The (001) surface of HgO₇S₂ in P2₁/c, No. 14 was studied in r2SCAN, where its IP equals 8.52 eV.
In₄Se₈Sn in P4̄, No. 81 was studied in HSE06, where its calculated energy gap equals 1.53 eV.
The (11-20) surface of Li3PdCu3 in P63/m was studied in r2SCAN, where its electron work function equals 3.18 eV.
CrCuP₂Se₆ in C2, No. 5 was studied in HSE06, where its calculated smallest direct band-gap energy Eg,dir equals 1.57 eV.
MgCdTeS in P3m1 was studied in HSE06, where its calculated smallest direct band-gap energy Eg,dir equals 1.67 eV and its bandgap calculated with spin–orbit coupling (SOC) equals 1.37 eV.
Nb4NiBi2 in I4/mcm was studied in r2SCAN, where its shear modulus equals 56 GPa and its E equals 145 GPa.
ErGaPd in Pnma, No. 62 was studied in r2SCAN, where its ρ_calc equals 10.00 g cm⁻³, its decomposition energy (negative if stable) equals -40 meV atom⁻¹ and its density of states at the Fermi level equals 0.52 per eV per atom.
Within r2SCANh, Al₇Ga₂₄N₃₂Sb in P1, No. 1 is found to have a heat of formation of -0.81 eV/atom.
The (101̄1) surface of Pd₃S₂ in R32, No. 155 was studied in RPA, on RPBE's structures, where its RPA adsorption energy of H equals 0.32 eV.
Ga₇N₈Sc in Cm, No. 8 was studied in HSE06, where its calculated energy gap equals 3.43 eV.
Within r2SCAN, O₆TiZr₂ in Pbcn, No. 60 is found to have a degree of cancellation of the positive thermal expansivity contribution by negative-γ phonon modes at room temperature (r2SCAN meta-GGA) of 0.00 %.
Within r2SCAN, the (112̄0) surface of CdMgTe₂ in R3m, No. 160 is found to have an IP of 5.80 eV.